Computed values

At the PBE level, K4CrPtF12 (R-3m) (remark: doubtful) shows a lattice constant c of 29.32 angstrom.

At the r²SCAN level, Br1 Cs1 I5 Rb1 Si1 (Imm2, orthorhombic) ((001) in-plane biaxial strain of +1.6%) shows a conduction-band effective mass of 0.35 m₀.